Simulation summary

Compound & Case & Method & Remark & log10 of the upper-bound first-order rate constant (s⁻¹) in the high-pressure limit at 200 °C & log10 of the upper-bound first-order rate constant (s⁻¹) in the high-pressure limit at 300 °C & log10 of the upper-bound first-order rate constant (s⁻¹) in the high-pressure limit at 400 °C \\
\hline
gas-phase reaction InCl2(dmp) → InCl2 + dmp & dmp: 3-dimethylaminopropyl & a collision-limit estimate on ωB97M(2)//PBE0-D3(BJ) & not checked against measurements & -18.4 & -11.6 & -6.7 \\
gas-phase reaction Ga(CF3)Cl2 → GaCl2 + CF3 & - & a collision-limit estimate on ωB97M-V//PBE0-D3(BJ) & not checked against measurements & -12.6 & -7.2 & -3.5 \\
the gas-phase reaction Mg(Me-amd)2 → Mg(Me-amd) + Me-amd & Me-amd: N,N'-dimethylacetamidinato & a collision-limit estimate on r2SCAN-D4//PBE0-D3(BJ) & not checked against measurements & -24.8 & -16.9 & -11.4 \\
gas-phase reaction W(OiPr)6 → W(OiPr)5 + OiPr & - & a collision-limit estimate on ωB97M-V//PBE0-D3(BJ) & not checked against measurements & -12.6 & -6.6 & -2.3 \\
gas-phase reaction GaEtCl2 → GaCl2 + Et & - & a collision-limit estimate on ωB97M-V//PBE0-D3(BJ) & not checked against measurements & -13.2 & -7.5 & -3.5 \\
the gas-phase reaction GaMe → Ga + Me & - & a collision-limit estimate on ωB97M-V//PBE0-D3(BJ) & not checked against measurements & -13.0 & -7.9 & -4.4 \\
gas-phase reaction Se(SiH3)2 → Se(SiH3) + SiH3 & - & a collision-limit estimate on CCSD(T)//PBE0-D3(BJ) & not checked against measurements & -17.4 & -11.2 & -6.8 \\
gas-phase reaction ScCl2(SMe) → ScCl2 + SMe & - & a collision-limit estimate on PBE0-D3(BJ) & not checked against measurements & -20.4 & -13.7 & -8.9 \\
gas-phase reaction Si(NH2)(OMe)3 → Si(NH2)(OMe)2 + OMe & - & a collision-limit estimate on r2SCAN-D4//PBE0-D3(BJ) & not checked against measurements & -33.3 & -24.1 & -17.7 \\
the gas-phase reaction BFCl2 → BFCl + Cl & - & a collision-limit estimate on PBE0-D3(BJ) & not checked against measurements & -37.5 & -28.0 & -21.3 \\
gas-phase reaction ReO3H → ReO3 + H & - & a collision-limit estimate on PBE0-D3(BJ) & not checked against measurements & -19.6 & -13.2 & -8.7 \\
gas-phase reaction Ir(acac)(CO)2 → Ir(CO)2 + acac & acac: acetylacetonato & a collision-limit estimate on PBE0-D3(BJ) & not checked against measurements; spin-orbit coupling is treated only roughly & -27.1 & -18.8 & -13.0 \\